Simulation summary

## GeAs4STe6 (P-3m1, No. 164)
LDA results
remark: doubtful: the gap is so narrow that the bands may be inverted
average electron effective mass: 0.15 m_e

## LiAg2NbSe2S2 (P2, No. 3)
vdW-DF3-opt1 results
energy of mixing ΔE_mix (reference states: LiAg2NbSe4 and LiAg2NbS4, both in space group P-42m): -3.213 meV atom⁻¹

## Ag2Au (Cmcm, No. 63), same cell size and shape as Ag2In
HSE06 results
theoretical band gap: 0.00 eV

## ScRhCu4 (F-43m, No. 216), same cell size and shape as TiRhCu4
PBEsol results
density of states within about 0.2 eV of the Fermi energy: 0.654 states/eV per atom
direction-averaged Drude plasma frequency: 3.831 eV
mean ρ0 × λ over crystal directions: 12.56 10⁻¹⁶ Ω m²